First-principles data

* BaAlSi(10-11) slab [P-6m2]: DFT-r2SCAN r2SCAN molecular adsorption energy of NH3 -0.66 eV
* Th5Be4Ga2Si5 [P-6m2]: DFT-r2SCAN E_f -0.61 eV/atom
* AlIrTe4 [P2/m]: r2SCAN+D4 volume 25.5 Å³/atom
* Sb2(PO4)2(P2O7) [P-3], (0001) surface: band alignment in G0W0 (on r2SCAN's bands) E_vac − E_VBM at the G0W0 level 12.07 eV, one-shot GW electron affinity at the most stable facet 7.14 eV
* NaGdGe38Se8S32 [P1]: DFT-r2SCAN E_f -0.31 eV/atom
* rhombohedral Al4C3: GW (G0W0 from r2SCAN) theoretical band gap 2.40 eV [measured: band gap = 3.0 eV (approximate value)]
* NaHfBO4 [Pnma]: DFT-HSE06 theoretical band gap 5.84 eV
* HfVO4 [Cmmm]: DFT-r2SCAN E_f -3.12 eV/atom